Within RPBE//rev-vdW-DF2, the reaction CO* → C* + O* on Si-terminated TaSi2(10-12) precovered with 5.9 O per nm² (simulation cell of 1.53 nm² in the surface plane) (remark: the barrier may be too high, as the path starts above the reactants' lowest state; the surface itself rearranges) is found to have a ΔETS relative to the clean surface (gas-phase reference for both) of 0.09 eV. HI decomposition (HI* → H* + I*) over Cl-modified Ru(0001) with 6.9 Cl adatoms per nm² (simulation cell of 1.02 nm² in the surface plane) was studied in rev-vdW-DF2 (remark: this method missed its lab check on clean surfaces' barriers; the clean surface's value is doubtful), where its ΔETS relative to the clean surface (gas-phase reference for both) equals 0.67 eV. Within rev-vdW-DF2, the reaction Rh(C2H4)2(Cp)* + H* → Rh(C2H4)2* + CpH* on Rh(211) precovered with 11.2 H per nm² (simulation cell of 1.78 nm² in the surface plane) (remark: this method missed its lab check on clean surfaces' barriers; only an estimate, as no saddle converged; the clean surface's cell may differ in width; the clean surface's value is doubtful; it binds differently on the clean surface) is found to have a ΔETS relative to the clean surface (gas-phase reference for both) of 0.74 eV. Within r2SCAN+rVV10//rev-vdW-DF2, the reaction AlH(CH3)2* → Al(CH3)2* + H* on Al-terminated RuAl(100) precovered with 2.5 Me-amd per nm² (1.61 nm² cell, Me-amd: N,N'-dimethylacetamidinate) (remark: the same calculation in rev-vdW-DF2 missed its lab check on clean surfaces' barriers; the clean surface's cell may differ in width) is found to have a ΔETS relative to the clean surface (gas-phase reference for both) of 0.10 eV. Within RPBE//rev-vdW-DF2, the reaction CH3CH(CH3)OH* → CH3CH(CH2)OH* + H* on Ir(111) precovered with 1.9 (EtCp) per nm² (1.61 nm² cell) (remark: it binds differently on the clean surface; the clean surface's cell may differ in width) is found to have a ΔETS relative to the clean surface (gas-phase reference for both) of 0.52 eV. Within RPBE//rev-vdW-DF2, the dissociation step *Mo(CH2CHCH2)4 → *Mo(CH2CHCH2)3 + *CH2CHCH2 on H/Mo(110) with 11.4 H atoms per nm² already on the surface (simulation cell of 1.75 nm² in the surface plane) is found to have a ΔETS relative to the clean surface (gas-phase reference for both) of 1.49 eV. the reaction NiCp(NO)* → Ni(NO)* + (Cp)* on Al/Ni-terminated NiAl(110) precovered with 12.8 Al per nm² (simulation cell of 0.94 nm² in the surface plane) was studied in RPBE//rev-vdW-DF2 (remark: the surface itself rearranges; the clean surface was searched harder than the layer; it binds differently on the clean surface; the top lies below the separated reactants or products), where its ΔETS relative to the clean surface (gas-phase reference for both) equals -3.21 eV. the reaction Al(CH3)3* → Al(CH3)2* + CH3* on Al-terminated Al3Ta(110) precovered with 17.2 Al per nm² (1.4 nm² cell) was studied in rev-vdW-DF2 (remark: this method missed its lab check on clean surfaces' barriers; the surface itself rearranges; the clean surface was searched harder than the layer; it binds differently on the clean surface; the clean surface's value is doubtful), where its ΔETS relative to the clean surface (gas-phase reference for both) equals 0.37 eV.